Formula, Space group, System, Functional, Density of states N(E) averaged over approximately EF ± 0.2 eV [states/eV per atom]
tetragonal NbV₂Mo(110) surface, P4/mmm, 4.3 Å film, optB88-vdW, 1.610